aqueous [Pt(H2O)4]²⁺, square planar, singlet | ωB97M-V/SMD//B3LYP-D4 with no outer waters | Wiberg bond order from Pt to water 0.38